Simulation summary

| crystal | case | functional | remark | result |
|---|---|---|---|---|
| Be-doped GaAlAs2 (P-4m2, 6.25% of Ga sites substituted, 6.8×10²⁰ cm⁻³) | ordered alloy, periodic dopants in charge state q = 0, undoped lattice parameters from r2SCAN, w/o SOC | TASK on r²SCAN geometries | not checked against measurements | VBM position above EF in the charged, jellium-compensated undoped cell with the same hole count 0.192 eV |
| AlAs (space group F-43m) doped with 6.8×10²⁰ cm⁻³ Zn occupying 3.12% of the Al sublattice | neutral dopants in a periodic supercell, undoped r2SCAN lattice parameters, without SOC | LAK on r²SCAN geometries | not checked against measurements | VBM position above EF in the charged, jellium-compensated undoped cell with the same hole count 0.146 eV |
| CdTe (space group F-43m) doped with 2.3×10²⁰ cm⁻³ Na occupying 1.56% of the Cd sublattice | without spin-orbit coupling, r2SCAN+rVV10 cell size and shape kept as before doping, periodically spaced neutral dopants | LAK on r²SCAN geometries | not checked against measurements | VBM position above EF in the charged, jellium-compensated undoped cell with the same hole count 0.080 eV |
| P-doped γ-InSe (space group R3m), 3.12% P on the Se sublattice, 5.3×10²⁰ cm⁻³ | bulk layered host, neutral dopants in periodic supercell geometry at the site neighboring 3 In (bottom half of the layer in z), lattice held at undoped r2SCAN+rVV10 values, site sym. 3m, w/o SOC | r²SCAN on r²SCAN+rVV10 geometries | not checked against measurements; another form is close in energy, and other methods may prefer it | hole Fermi energy measured down from the top of the valence band 0.279 eV; depth of EF below the CB edge 1.017 eV |
| AlP (space group F-43m) doped with 3.8×10²⁰ cm⁻³ Zn occupying 1.56% of the Al sublattice | neutral dopants in a periodic supercell, undoped r2SCAN lattice parameters, without SOC | LAK on r²SCAN geometries | not checked against measurements | VBM position above EF in the charged, jellium-compensated undoped cell with the same hole count 0.080 eV |
| 2H-MoS2 (P63/mmc) substitutionally doped with vanadium to 5.8×10²⁰ cm⁻³ (3.12% of the molybdenum sites) | layered bulk, neutral dopants in a periodic supercell, undoped r2SCAN+rVV10 lattice parameters, without SOC | r²SCAN on r²SCAN+rVV10 geometries | not checked against measurements | VBM position above EF in the charged, jellium-compensated undoped cell with the same hole count 0.320 eV |
| AlSb (F-43m) with Mg on 1.56% of the Al sites (2.7×10²⁰ cm⁻³) | periodic array of neutral dopants, at the undoped r2SCAN+rVV10 lattice, no spin-orbit coupling | LAK on r²SCAN geometries | not checked against measurements | Fermi level depth below the valence band maximum (undoped host, rigid-band approximation, same hole concentration) 0.115 eV; DOS(EF) of the pristine host under equivalent rigid-band hole doping 3.6e+21 per eV per cm³ |
| GaSb (F-43m) with Be on 3.12% of the Ga sites (5.5×10²⁰ cm⁻³) | periodic array of neutral dopants, at the undoped r2SCAN+rVV10 lattice, no spin-orbit coupling | r2SCAN | not checked against measurements | VBM position above EF in the charged, jellium-compensated undoped cell with the same hole count 0.253 eV |